Calculated properties

At the LDA level, calcium tin lead telluride (Ca₄SnPbTe₆) (C2/m, No. 12) (remark: doubtful) shows a m_e* of 0.12 m0.
At the r2SCAN level, magnesium gallium selenide (MgGa₂Se₄) (I-4, No. 82) shows a m_e* of 0.21 m0.
At the TASK level, CsKS (R-3m) shows a m_e* of 0.43 m0.
At the PBEsol+D3(BJ)+SOC level, NaLaTe2 (P-3m1) (remark: doubtful) shows a m_e* of 0.79 m0.
According to r²SCAN+D3(BJ), Al₂NP (Pmc2₁, No. 26) has a m_e* of 0.26 m0.
At the r2SCAN level, K₃TaSe₃S (Cm, No. 8) (remark: doubtful) shows a m_e* of 2.46 m0.
According to PBEsol, ZnSiN₂ (P3m1, No. 156) has a m_e* of 0.24 m0.
According to AM05, scandium selenide (Sc₂Se₃) (R-3c, No. 167) has a m_e* of 1.08 m0.
At the HSE06 level, indium gallium aluminum phosphide (In₃GaAlP₅) (R3m, No. 160) shows a m_e* of 0.14 m0.
At the PBEsol level, titanium hafnium carbide (Ti₂Hf₅C₇) (R3m, No. 160) shows a m_e* of 0.41 m0.
At the r2SCAN level, Ru₂CO (R3m, No. 160) (remark: doubtful: the gap is so narrow that the bands may be inverted) shows a m_e* of 0.63 m0.
At the r2SCAN level, MgY₂GeO₆ (R-3, No. 148) shows a m_e* of 0.93 m0.
At the PBEsol level, MgCu2Te2 (R-3m) shows a m_e* of 0.07 m0.
According to PBEsol, GaAl3As2PSb (Cm) has a m_e* of 0.13 m0.
At the PBEsol level, MgSbSe₂Br (C2/m, No. 12) shows a m_e* of 0.29 m0.
According to MVS, RbLiO (F-43m) has a m_e* of 0.46 m0.
According to HISS+SOC, scandium aluminum nitride (Sc₂AlN₃) (Cmcm, No. 63) has a m_e* of 0.35 m0.
At the LDA level, MgCuAgSiSe₄ (I-4, No. 82) shows a m_e* of 0.09 m0.
At the r2SCAN level, In₂H₂O₂SeS (Pm, No. 6) shows a m_e* of 0.23 m0.
According to r2SCAN, CaAg₂SiSTe₃ (Cm, No. 8) has a m_e* of 0.22 m0.
According to r2SCAN, MgGeN₂ (P3m1, No. 156) has a m_e* of 0.16 m0.
According to r2SCAN, tin mercury sulfide (SnHgS₂) (R3m, No. 160) has a m_e* of 0.18 m0.
According to r2SCAN, Cs2AsCl5 (I4mm) (remark: doubtful) has a m_e* of 1.70 m0.
At the r2SCAN level, GaBr2I (C2/m) shows a m_e* of 0.50 m0.